crystal	symmetry	theory	calculated band gap [eV]	measured
Rb2Sn2O3	R-3m	HSE06@PBE	1.9	-
SnGeSb4Te8	Cm	rev-vdW-DF2	0.2	-
Li2TaVO6	R3	GW (G₀W₀@PBE)	4.0	-
As₂S₃ (diarsenic trisulfide)	P2₁/c, #14	DFT-HSE06	2.4	band gap 2.5 eV (monoclinic)